First-principles data

* Zr<sub>3</sub>CN<sub>2</sub> (P-3m1), (10-10) face, 5.6-Å-thick slab: LDA density of states within about 0.2 eV of the Fermi level 0.500 states/eV per atom
* AlCuCo (F-43m): r2SCAN density of states within about 0.2 eV of the Fermi level 1.199 states/eV per atom, mean Fermi velocity 2.521 10⁵ m/s, spin polarisation near the Fermi level -65.94 %, largest spin moment on one atom 1.406 μB
* rutile tungsten dioxide (P4<sub>2</sub>/mnm): PBE density of states within about 0.2 eV of the Fermi level 0.297 states/eV per atom
* WNbSe<sub>4</sub> (Cm), freestanding sheet, thickness of 2 layers: PBE+D3(BJ) density of states within about 0.2 eV of the Fermi level 0.539 states/eV per atom
* BiSn, thin (100)-oriented layer, approx. thickness 9 Å, Ge instead of the outermost Sn: PBE (remark: doubtful) density of states within about 0.2 eV of the Fermi level 0.490 states/eV per atom
* D019 MgCd3 (P63/mmc), (0001) surface, 5.0 Å film: LDA density of states within about 0.2 eV of the Fermi level 0.329 states/eV per atom
* tin antimonide (Pmna), (100) face, 12.0-Å-thick slab: PBEsol (remark: doubtful) density of states within about 0.2 eV of the Fermi level 0.431 states/eV per atom
* MoWGeSi<sub>3</sub> (Amm2): PBE (remark: doubtful) density of states within about 0.2 eV of the Fermi level 0.112 states/eV per atom